Computed values

formula & symmetry & system & functional & remark & result \\
\hline
W on Ga's site with added H near the interface of amorphous SiO2 on β-Ga2O3(-201) & - & 2.6 Å into β-Ga₂O₃ from interface 1 & TASK & one site in one model; not checked against measurements & charge transition level (CTL) +4/+3 with the β-Ga₂O₃ VBM set to zero 0.91 eV; charge transition level (CTL) +3/+2 with the β-Ga₂O₃ VBM set to zero 1.99 eV \\
amorphous InGaZnO4 of low density (5.53 g/cm³) & - & O atom (bonded to 2 In and 1 Ga; 3.54 Å from the defect) at interstitial H (charge +1; as a hydroxyl; nearest metals In at 2.7 Å, In at 2.8 Å, In at 3.0 Å, Ga at 3.2 Å and Ga at 3.3 Å) & r²SCAN & such values missed their lab check; a learned potential made the glass; includes a lasting rearrangement of the glass & ¹⁷O QCC (C_Q) 4.18 MHz; EFG asymmetry parameter η 0.47 \\
WOF₄* → WOF₃* + F* on W-precovered, Si-terminated tetragonal WSi₂(112) (18.5 W/nm²) & - & periodic surface cell of 1.24 square nanometres & RPBE//rev-vdW-DF2 & the layer is metastable; only an estimate, as no saddle converged; it binds differently on the clean surface; the clean surface's value is doubtful; the top lies below the separated reactants or products & transition-state destabilisation relative to the clean surface, both energies referenced to the gas (positive = less stable) -4.59 eV \\
amorphous Si3N4 with 4.3 NH2 and 4.3 NH per nm² & - & reaction NH2* + H2S → SH* + NH3 (surface group's replacement), computational cell spanning 1.16 nm^2 & HSE06-D3(BJ)//r2SCAN+rVV10 & not checked against measurements; a higher saddle may lie on the way; its edge-sharing tetrahedra may be unusually reactive; one patch of a glass that a learned potential made; the by-product is still bonded & activation barrier for the reverse reaction, starting from the adsorbed products 0.17 eV \\
NiAl (nickel monoaluminide) & Pm3̄m, no. 221 & Cd diffusion by exchange with a vacancy, Ni-site substitutional–vacancy pair, vacancy also on the Ni site & optB86b-vdW on r2SCAN geometries & not checked against measurements; an upper bound; activation energies built on it missed their lab check & E_m (3D) 2.49 eV; peak energy of the highest impurity–vacancy exchange step, measured from the most strongly bound impurity–vacancy pair 1.18 eV \\
first transition state in the aqueous cleavage of the Si-H bond of SiH(SiH3)(OH)-H (a cluster model of silicon) by HF & - & 3 further explicit waters, etchant at 1 mol/L, associative path; at this point: Si-F forms and 2 H transfers & ωB97M-V/SMD//B3LYP-D4 & - & Wiberg bond index of the Si–H bond to the leaving group 0.91; intrinsic atomic orbital (IAO) charge on the Si center 0.89 e; IAO charge on the leaving H -0.18 e; Wiberg bond order (WBO) of the forming silicon–fluorine bond 0.29 \\
WC (tungsten carbide) & P6̄m2, no. 187 & V_C–F complex, F coordinated by 6 W and 8 C, vacancy formation energy included, F from HF releasing H₂, removed C referenced to elemental C & RPBE on rescaled r2SCAN geometries & not checked against measurements & energy of solution ΔE_sol (ZPE not included) 3.86 eV; heat of solution with the ZPE correction calculated in r2SCAN 3.82 eV \\
interstitial H near the interface of Si3N4 on Si(111) & - & 2.4 Å into the Si from interface 1, bonded to 1 Si at charge +1, bonded to 1 Si at charge -1 & HISS & one site in one model; a metastable level in HSE06; the same calculation in HSE06 missed its lab check & (0/-1) charge transition level above the Si VBM 1.27 eV \\
Si-O bond breaking by HF₂⁻(aq) in SiO₂ modeled as a Si(OH)₃-OSi(OSiH₃)₃ cluster & - & 3 additional explicit water molecules, 1 M etchant, associative pathway, not the lowest path found & ωB97M-V/SMD//B3LYP-D4 & this method missed its lab check & activation free energy at 25 °C (largest rise from the reactants or any earlier minimum) 53.7 kJ/mol \\
AlN (aluminum nitride) & - & Y incorporated on the Al sublattice neighboring Si incorporated on the Al sublattice (YAl–SiAl), charge -1, C1 symmetry, atom: the defect's Si, with 4 N and 1 Al as neighbours & HSE06 at r2SCAN's lattice & - & Einstein frequency along the stiffest axis (all other atoms fixed) 530 cm^-1 \\
hydroxylated α-Al₂O₃(0001) surface with 15.3 bridging OH groups per nm² & - & ordered monolayer of the aminosilane C10H16F9NSi (O-H* + R-SiMe2(NMe2) → O-SiMe2R* + HNMe2, R = 1H,1H,2H,2H-perfluorohexyl), 2.04 molecules/nm², 2 per cell & rev-vdW-DF2 & this kind of calculation missed its lab check & molecular layer thickness, taken as the vertical distance from the uncoated surface's top atom to the layer's top atom, H not counted 8.3 angstrom \\
reaction Ru(dmpd)2* + H* → Ru(dmpd)* + Hdmpd* on Ru(0001) precovered with 5.0 H per nm² & - & 1.59 nm² cell, Hdmpd: 2,4-dimethyl-1,3-pentadiene, dmpd: 2,4-dimethylpentadienyl & harmonic transition-state theory on rev-vdW-DF2 & this method missed its lab check on clean surfaces' barriers; the search may have missed a lower arrangement of the layer; only an estimate, as no saddle converged; may be too fast, as any rise to the separated fragments isn't counted & common logarithm of the rate constant of the forward reaction in s⁻¹ per site, at 200 °C and unit coverages 5.7 \\
baddeleyite-type hafnia & - & Sn incorporated on the Hf sublattice neighboring Mg incorporated on the Hf sublattice (SnHf–MgHf), charge -1, spin 1/2, about C1 symmetry, nucleus: Sn with 7 O at 2.04 to 2.36 Å, part of the defect, 2.21 Å from the atom with the most spin & HSE06 & this charge is never the stable one & atomic spin population (Voronoi partitioning) -0.005 electrons; s-orbital spin population in the atom's PAW sphere -0.003 electrons; PAW-sphere p spin population of the atom -0.005 electrons; atomic d spin population ρ_d (PAW sphere) -0.002 electrons \\
InN (P63mc) with O on 2.78% of the N sites (8.9×10²⁰ cm⁻³) & - & periodic array of neutral dopants, at the undoped r2SCAN lattice, no spin-orbit coupling & r²SCAN & the same calculation in HSE06 missed its lab check & Fermi level with the valence band maximum set to zero 1.581 eV; absorption-edge blueshift 1.672 eV; optical m* for n-type carriers 0.431 m_0; Drude plasma frequency 1.69 eV \\
clean Mo(211) surface after uptake of 4.1 Br atoms/nm² & - & removal of one surface atom as Mo(g), in-plane supercell area: 0.97 nm2 & r2SCAN+rVV10 & not checked against measurements; an upper bound; r2SCAN+rVV10's magnetism here may be an artefact & removal energy at the easiest site found, with any ligands taken from the surface 7.14 eV \\
amorphous In-Ga-Zn-O (In:Ga:Zn = 1:2:1) & - & Ga atom (bonded to 4 O at 1.80 to 1.92 Å), pristine, quenched model 7 & r2SCAN with semicore states & such values missed their lab check; a learned potential made the glass; the sign means little, as η is near 1 & ⁷¹Ga quadrupolar coupling constant C_Q -19.9 MHz \\
amorphous In-Ga-Zn-O (In:Ga:Zn = 2:1:3) & - & O atom (neighbours Zn at 2.04 Å (which has 5 O), In at 2.07 Å (4 O), In at 2.12 Å (5 O), Zn at 2.14 Å (5 O); 2.73 Å from the defect) at an O vacancy (charge 0; the missing O was bonded to 2 In and 1 Zn; nearest metals In at 1.7 Å, In at 2.2 Å, Zn at 2.4 Å, In at 3.0 Å and In at 3.1 Å) & r²SCAN & not checked against measurements; a learned potential made the glass; with the core hole its sign may differ & initial-state oxygen 1s core-electron binding energy minus its mean value in the film without defects 0.15 eV; O 1s BE shift (initial state only, same atom, defective minus pristine) 0.27 eV \\
monoclinic zirconium dioxide & - & Y incorporated on the Zr sublattice neighboring F incorporated on the O sublattice (YZr–FO), lowest-energy configuration for each charge state & HSEsol & not checked against measurements & defect relaxation volume in charge state -1 at E_F = E_VBM 10.2 Å³; ΔV_rel (q = -1, E_F = E_C) 9.1 Å³ \\
hydrogen interstitial near the interface between orthorhombic HfO₂(100) and amorphous SiO₂ & - & on the a-SiO₂ side, 6.4 Å from interface 1, bonds: 1 O at charge +1, 1 Si at charge -1 & HSE06 & one site in one model; a metastable level; the H stays a proton, with its electrons on the stack's own atoms; its depth differs with its charge; this method missed its lab check; includes rebonding & vertical transition level ε_v(-1 → 0) above the orthorhombic HfO₂ valence band maximum 0.80 eV; lattice relaxation energy following the vertical -1 → 0 transition 2.93 eV; total mass-weighted displacement, 0/-1 11.6 amu^½ Å \\
gas-phase reaction of RuCl₄ with CH₃CH(CH₃)OH to form Ru(CH₃CH(CH₃)O)Cl₃ by proton transfer and HCl elimination & - & - & PW6B95-D3(BJ)//ωB97X-D3(BJ) & the same calculation in ωB97M-V missed its lab check on transition metals' reaction enthalpies; a ground state's spin is unsure & ΔH_rxn at 298 K 12.2 kJ/mol \\
cubic boron nitride & - & B-on-N antisite defect (BN), charge +4, C3v symmetry, atom: the defect's B, with 3 N and 3 B as neighbours & HSE06 at r2SCAN's lattice & - & Einstein frequency along the stiffest axis (all other atoms fixed) 733 cm^-1 \\
GaN capped with Si₃N₄ on its polar surfaces & - & N atom (bonded to 3 Ga at 1.84 to 1.85 Å; 0.0 Å from the defect's centre; 0.9 Å into the GaN from the interface at the N face (000-1) of GaN) at an N dangling bond (backed by three Ga) (charge -1; 0.9 Å into the GaN from the interface at the N face (000-1) of GaN) in a stack & PBEsol ΔSCF on HSE06 geometries & atoms' shifts narrowly missed their lab check; one small model of the interface & change in the same atom's N 1s binding energy on introducing the defect -2.24 eV; initial-state term of ΔE_B(N 1s) relative to the same atom in the defect-free model -1.82 eV; final-state component of the N 1s CLS vs. the same atom in the defect-free cell -0.42 eV \\
gaseous GeClBr2 & - & name: dibromochlorogermyl radical & binary-encounter-Bethe (BEB) theory on G0W0 levels//ωB97X-D3(BJ) & this method missed its lab check & maximum total ionisation cross section by electron impact 15.3 Å² \\
indium zinc oxide (amorphous, 1 In per 1 Zn) & - & O atom (bonded to 2 In and 2 Zn; to 2 In and 1 Zn without the defect; 2.71 Å from the defect) at interstitial H (charge -1; as H on metal; nearest metals In at 1.9 Å, Zn at 2.0 Å, In at 2.2 Å, In at 3.0 Å and In at 3.4 Å) & HSE06 on r2SCAN geometries & such values missed their lab check; a learned potential made the glass; usually not the lowest form at this charge; includes a lasting rearrangement of the glass & ¹⁷O QCC (C_Q) -3.13 MHz \\
bare NiSi(010), in the setting Pnma, whose b is the shortest axis & - & C atom (bonded to 3 H and N; one of 6 alike) of intact adsorbed ZrCp(NMe2)3, coverage 0.44 per nm² & r2SCAN ΔSCF on r2SCAN+rVV10 geometries & not checked against measurements; the thin slab distorts; the surface is metastable, as it has a lower form; partly dissociated, with a bond stretched by over 18% & initial-state part of the C 1s shift (relative to C bonded to 3 H and N in gaseous ZrCp(NMe2)3, after adding the adsorbate-free surface's work function) 1.48 eV \\
(111) face of bare gold & - & ordered monolayer of the amine C4H11N (R-NH2 → RNH2*, R = butyl), 4.58 molecules/nm², 1 per cell & rev-vdW-DF2 & not checked against measurements; without the herringbone reconstruction & grafting energy per molecule from the vapour onto the ungrafted surface (favourable when negative) -0.75 eV; area-normalised energy of reaction between the uncoated substrate and the vapour (negative when exothermic) -3.4 eV/nm²; surface work function prior to functionalisation 5.44 eV \\
InAl₃As₄ & P4̄3m, no. 215 & Mo interstitial defect (Moᵢ), ordered phase of the alloy & HSE06 & a lower state may be missing; this method missed its lab check on levels & E_ZPL (hole capture, initial charge 0) 1.08 eV; reorganisation energy λ for hole capture by a centre of charge 0 0.17 eV; average vibrational quantum for hole capture by a center of charge 0 34 meV; lower bound to the Huang-Rhys S factor for hole capture at a centre in charge state 0 5.0; classical barrier for nonradiative hole capture in charge state 0 1.20 eV; emission maximum assuming radiative hole capture by a center of charge 0 0.91 eV \\
α-cristobalite SiO₂(101) with a single-silanol surface concentration of 4.9 × 10¹⁴ cm⁻² & - & reaction O-AlMeCl* + H2O2 → O-AlCl(OOH)* + CH4 (co-reactant's ligand exchange; following O-H* + AlMe2Cl → O-AlMeCl* + CH4; the grafted Al is bonded to one O and one OH of the surface), computational cell spanning 1.63 nm^2 & transition-state theory on HSE06-D3(BJ)//r2SCAN+rVV10 & r2SCAN+rVV10 missed its lab check on barriers & log10 reaction rate (s⁻¹ per free site, from the gas, 1 Torr, 100 °C) -2.2; log10 reaction rate (s⁻¹ per free site, from the gas, 1 Torr, 200 °C) -1.6; log10 reaction rate (s⁻¹ per free site, from the gas, 1 Torr, 300 °C) -1.2; log10 reaction rate (s⁻¹ per free site, from the gas, 1 Torr, 400 °C) -0.9; common logarithm of the rate coefficient in s⁻¹ for reaction from the adsorbed state at T = 100 °C -1.2; common logarithm of the rate coefficient in s⁻¹ for reaction from the adsorbed state at T = 200 °C 1.6 \\
gas-phase dissociation Pt(CO)3(SMe2) → Pt(CO)3 + Me2S & - & - & PBE0-D3(BJ)//ωB97X-D3(BJ) & not checked against measurements & bond dissociation energy at 0 K 0.55 eV \\
amorphous In-Ga-Zn-O (In:Ga:Zn = 10:1:1) & - & H on metal at interstitial H (charge -1) & LAK on r2SCAN geometries & such values missed their lab check, which had only other elements; a learned potential made the glass; some sites aren't minima in HSE06; some sites include a lasting rearrangement of the glass; most sites probably have a lower form & avg. absolute ²H QCC (C_Q, 28 sites) 0.052 MHz; smallest absolute ²H quadrupole coupling constant C_Q among 28 sites 0.021 MHz; max. absolute ²H QCC (C_Q, 28 sites) 0.099 MHz; spread (1 s.d.) in the absolute value of the nuclear quadrupole coupling constant C_Q of ²H among 28 sites 0.018 MHz; site-averaged ²H quadrupolar coupling magnitude abs(C_Q) over 5 sites bonded to 1 In 0.054 MHz; site-averaged ²H quadrupolar coupling magnitude abs(C_Q) over 16 sites bonded to 2 In 0.053 MHz \\
amorphous In-Ga-Zn oxide (In:Ga:Zn = 3:1:1) & - & O atom (bonded to 2 In and 1 Ga; 3.29 Å from the defect) at interstitial H (charge -1; as H on metal; nearest metals Zn at 1.6 Å, In at 2.0 Å, In at 2.7 Å, Ga at 3.1 Å and In at 3.4 Å) & r²SCAN & such values missed their lab check; a learned potential made the glass; usually not the lowest form at this charge & ¹⁷O QCC (C_Q) 5.52 MHz; EFG asymmetry parameter η 0.32 \\
NH₃* + Cl* → NH₂* + HCl* on Ir(111) (7.8 Cl/nm² precoverage) & - & periodic surface cell of 1.03 square nanometres & rev-vdW-DF2 & not checked against measurements; the layer rearranges into a higher form than its reference, and a lower one may exist; the search may have missed a lower arrangement of the layer & ΔE_rxn (species adsorbed separately) 1.44 eV \\